Calculated properties

Tl2SmHoS4 in P2/m by r²SCAN+rVV10 shifted to the HSE06 gap -> long-wavelength limit of the optical refractive index n∞ 2.59, electronic part of the relative permittivity (εel) 6.69, index of refraction n for 589 nm light 2.77, Δn(λ → ∞) 0.066, Δn at 589 nm 0.084, threshold energy for direct absorption of 1 per micrometer 3.14 eV
Rb2ThBr5Cl in I4mm by r²SCAN+rVV10 shifted to the HSE06 gap -> long-wavelength limit of the optical refractive index n∞ 1.78, electronic part of the relative permittivity (εel) 3.17, index of refraction n for 589 nm light 1.82, Δn(λ → ∞) 0.013, Δn at 589 nm 0.015, Abbe coefficient 31